Simulation summary

At the detailed balance with unit sticking on rev-vdW-DF2 level, SiCl3OCH(CH2N(CH3)2)(CH3) adsorbed on Ni/Si-terminated NiSi(111) (remark: this method missed its lab check on binding energies) shows a log10 of the desorption rate constant in s⁻¹ at 200 °C of 4.3, a log10 of the desorption rate constant in s⁻¹ at 300 °C of 6.8 and a log10 of the desorption rate constant in s⁻¹ at 400 °C of 8.6.